Simulation summary

| crystal | symmetry | system | functional | remark | result |
|---|---|---|---|---|---|
| clean RuAl(110) | - | N atom (bonded to 2 C and Hf, and to Ru of the surface; one of 2 alike) of intact adsorbed HfCp(NMe2)3, coverage 1.00 per nm² | r²SCAN ΔSCF on r²SCAN+rVV10 geometries | not checked against measurements; partly dissociated, with a bond stretched by over 18%; at best metastable, as a reacted form is lower | core-level N 1s binding-energy shift (relative to N bonded to 2 C and Hf in gaseous HfCp(NMe2)3, a mean over 3 such atoms, after adding the adsorbate-free surface's work function) 0.39 eV; initial-state part of the N 1s shift (relative to N bonded to 2 C and Hf in gaseous HfCp(NMe2)3, a mean over 3 such atoms, after adding the adsorbate-free surface's work function) 2.48 eV; final-state (screening) part of the N 1s shift (relative to N bonded to 2 C and Hf in gaseous HfCp(NMe2)3, a mean over 3 such atoms, after adding the adsorbate-free surface's work function) -2.09 eV |
| clean W(110) surface after uptake of 4.7 I atoms/nm² | - | 0.85 nm² cell | r²SCAN+rVV10 | from a provisional projection | initial-state average ICOHP of the back bonds to W left unbroken, for surface W that gains 1 added I neighbours -2.60 eV; mean ICOHP per intact W–W back bond in the modified surface, surface W carrying 1 added I -2.53 eV |
| Al(CH₃CH(CH₂)CH₃)Br* → Al(CH₃CH(CH₂)CH₃)* + Br* on the Al-terminated D0_23-ZrAl₃(110) surface | - | - | optB88-vdW//rev-vdW-DF2 | this method puts whole depositions too far uphill | ΔE_rxn (species adsorbed separately) 0.02 eV |
| 4H-SiC | P63mc | As on Si's site next to a vacancy of Si, on the hexagonal site of Si and the quasi-cubic site of Si, net spin 2 μB at charge +1 and 3 μB at charge 0, in a metastable form at charge +1 | HSE06 | the same atoms are lower as another defect; may be a broken-symmetry spin state; the spin is unsure | generalized coordinate change ΔQ, charge states +1/0 0.86 amu^½ Å; maximum ionic displacement between the +1 and 0 charge states 0.12 Å |
| amorphous In-Ga mixed oxide with a molar In-to-Ga ratio of 2:1 | - | O atom (bonded to 3 In; 3.23 Å from the defect) at an O vacancy with one H 2.6 Å away (charge -1; as H on metal; the missing O was bonded to 3 In and 1 Ga; the metals nearest to the vacant site are In at 1.7 Å, Ga at 2.2 Å, In at 2.2 Å, Ga at 2.5 Å and Ga at 3.5 Å) | r2SCAN | not checked against measurements; a learned potential made the glass; metals trap two of the electrons, and in HSE06 such forms are almost never as stable as charge +1; without the cell's charged background, about 0.2 eV higher per unit of positive charge; with the core hole its sign may differ | ΔE_B(O 1s, initial state) with respect to the pristine-film O average 0.11 eV; initial-state oxygen 1s core-electron binding energy minus that of the same atom without the defect -0.01 eV |
| bare (1̄11) surface of monoclinic HfO₂ | - | surface O atom (bonded to H and 2 Hf; 0.1 Å above the adsorbate-free surface's top heavy atom) beside reacted SiMe3(OH) (split into C3H9OSi (on Hf) and H (on O)), coverage 0.76 per nm² | PBEsol ΔSCF on r²SCAN+rVV10 geometries | its lab check passed, but had no case like this; other products may be lower | O 1s binding energy (referenced to the vacuum level of the adsorbate-free surface, calibrated to one measured line) 537.15 eV; binding energy offset of the oxygen 1s photoemission peak from the substrate's own peak 1.50 eV |
| Si4O5N2 on Si(001) | - | added B atom (bonded to 1 O at 1.37 Å and 2 N at 1.46 to 1.51 Å; 4.0 Å into the amorphous Si4O5N2 from the interface) at a Si dangling bond (backed by two N and one O) with B in place of the Si (charge 0; 4.0 Å into the amorphous Si4O5N2 from the interface) in a stack | PBEsol ΔSCF on HSE06 geometries | atoms' shifts narrowly missed their lab check; one small model of the interface; a final state kept from drawing electrons into an empty level | B 1s BE (vs. Si VBM, calibrated to one measured peak) 192.68 eV |
| HfZrO₄ | Pc | vacancy-H pair (v_O–Hᵢ), on the O site with 2 Hf + 2 Zr neighbours at a mean 2.19 Å, net spin 0 μB at charge -1 and 1 μB at charge -2, in a metastable form at charge -2 | HSE06 | such barriers missed their lab check, and real ones can be far lower | height of the crossing point above the initial-state minimum in the configuration coordinate diagram, electron capture at q = -1 0.07 eV |
| ZnO(101̄0)-supported Mn_6 (clean surface, wurtzite phase) | - | unreacted with the surface | r²SCAN+rVV10 | this method missed its lab check; a larger cell may hold a lower, longer shape; the flat form isn't level | E(heaped or upright) − E(flat-lying) -0.02 eV |
| clean β-Ga₂O₃(010) slab | - | C atom (in C4H10Al; bonded to 2 H, C and Al, and to Ga of the surface) of reacted AlEt3 (split into C4H10Al (on Ga and O) and C2H5 (on Ga)), coverage 0.73 per nm² | HSE06 ΔSCF on r²SCAN+rVV10 geometries | its lab check passed, but had no case like this; the surface is metastable, as it has a lower form; other products may be lower | C 1s binding energy (referenced to the vacuum level of the adsorbate-free surface, calibrated to one measured line) 290.64 eV |
| a-InGaZnO₄ (6.9 OH/nm²) | - | band of the antisymmetric Si-H stretch of SiH2 bonded to two O (one mode per cell) at the reacting site after the step O-SiH3* + H2O → O-SiH2(OH)* + H2 (earlier: SiH3(NiPr2) binds at O-H and loses NiPr2 as HNiPr2), 1.2 nm² cell | PBEsol | one small patch, and a learned potential made the glass; the product may have lower forms | average length of the stretching bonds 1.515 Å |
| hydroxylated monoclinic ZrO2(-111), with 4.5 bridging OH per nm² | - | band of the bend of OH bonded to Hf and two Zr (the lower in wavenumber of 2 such; one mode per cell) at the reacting site before the step O-HfCl3* + H2O → O-HfCl2(OH)* + HCl (earlier: HfCl4 binds at O-H and loses Cl as HCl), 1.3 nm² cell | PBEsol | such values missed their lab check in r2SCAN+rVV10 | band position (harmonic approximation) 619 cm⁻¹ |
| hydroxylated bixbyite In₂O₃(111) surface with 3.4 bridging OH groups per nm² | - | O atom (in C2H6InO3; bonded to C and O) of the adsorbed product of the step O-InMe2* + O3 → O-InMe(CH2-OOOH)* (earlier: InMe3 binds at O-H and loses Me as CH4), coverage 0.56 per nm² | r²SCAN ΔSCF on r²SCAN+rVV10 geometries | not checked against measurements; the product may have lower forms; less sure, as electrons probably drifted into a level that the hole pulls down | chemical shift ΔE_b of the oxygen 1s binding energy relative to oxygen bonded to oxygen in O₃ vapour -3.93 eV; final-state part of ΔBE(O 1s) vs. O bonded to O in O₃(g) -2.59 eV |
| Si nitride Si-N bond cleavage by HF₂⁻ (Si(NH₂)₃-NH₂ cluster, aqueous phase) | - | no further explicit waters, etchant at 1 mol/L, associative path | ωB97M-V/C-PCM//B3LYP-D4 | this method missed its lab check; with so few waters the separated reactants lie too high, so the etchant seems too reactive | relative Gibbs energy of the pre-reactive complex (25 °C, separated reactants as zero) 21.9 kJ mol⁻¹; G(TS1) − G(separated reactants) for Si–F formation at 25 °C 72.8 kJ mol⁻¹; ΔG(INT1, adduct) at 25 °C relative to separated reactants 7.4 kJ mol⁻¹; ΔG(IM2) relative to isolated reactants (adduct, T = 25 °C) 7.6 kJ mol⁻¹; ΔG of TS2 vs. separated reactants (Si–N cleavage, 25 °C) 28.3 kJ mol⁻¹; relative free energy of the product complex (PC) at 25 °C, with the sum of the isolated reactants set to zero -42.0 kJ mol⁻¹ |
| diamond cubic Si | Fd-3m | Au on Si's site next to interstitial Na, charge -1, spin 1/2, about C1 symmetry, nucleus: Na with 9 Si at 2.52 to 2.78 Å and 1 Au at 2.57 Å, part of the defect, 2.77 Å from the atom with the most spin | HSE06 | the isotropic part lacks core polarization | a_iso(²³Na) -2.99 MHz; anisotropic HFCC b for Na-23 (A_parallel = a + 2b) 1.53 MHz |
| amorphous In-Ga mixed oxide with a molar In-to-Ga ratio of 1:5 | - | Ga atom (neighbours O at 1.85, 1.87, 1.88 and 1.88 Å; nearest metal Ga at 2.98 Å; 5.17 Å from the defect) at an O vacancy with one H 2.8 Å away (charge 0; as H on metal; the missing O was bonded to 1 In and 2 Ga; the metals nearest to the vacant site are Ga at 2.1 Å, In at 2.2 Å, Ga at 2.6 Å, In at 2.8 Å and Ga at 3.2 Å) | HSE06 on r²SCAN geometries | not checked against measurements; a learned potential made the glass; this method's Ga and In couplings were 30 to 70% too small in two measured radicals; the isotropic part lacks core polarization; this form is never the stable one in HSE06 | A_iso(⁶⁹Ga) 53.9 MHz; ⁶⁹Ga hyperfine tensor eigenvalue closest to zero 52.0 MHz; ⁶⁹Ga hyperfine coupling A_yy (intermediate-magnitude principal value) 52.4 MHz; ⁶⁹Ga hyperfine principal value (largest in magnitude) 57.2 MHz |